First-principles data

initially bare amorphous InGaZnO4, then modified (added HBr: 6.0 per nm²), recoil ejection of Br from the surface, kick along the outward normal to the Br atom, which has 1 Br-Zn bond to the surface and is outermost, 1.16 nm² cell at 0 K, one trajectory after a recoil of 4.982 eV
functional: r2SCAN molecular dynamics
remark: a learned potential made the glass
restoring force on Br at 14.8 fs: 1.90 eV/Å
restoring force on Br at 31.3 fs: 1.94 eV/Å
restoring force on Br at 50.8 fs: 1.62 eV/Å
restoring force on Br at 73.3 fs: 1.26 eV/Å
restoring force on Br at 100.3 fs: 0.90 eV/Å
restoring force on Br at 131.8 fs: 0.49 eV/Å